{"formula": "Al3NiNb2", "sg": "P63/mmc", "case": "-1.2% equibiaxial strain in (10-10)", "xc": "MACE-MPA-0 (machine-learned potential)", "volume [A^3/atom]": 14.9}
{"formula": "In3AlGaP2As3", "sg": "Pm", "xc": "DFT (PBEsol)", "volume [A^3/atom]": 24.9}
{"formula": "SnPb5Se6", "sg": "P-3m1", "case": "+1% equibiaxial strain in (11-20)", "xc": "HSE06 hybrid DFT", "volume [A^3/atom]": 29.3}
{"formula": "L12 Al3Pu", "case": "+1.5% equibiaxial strain in (001)", "xc": "MACE-MPA-0 (machine-learned potential)", "volume [A^3/atom]": 19.9}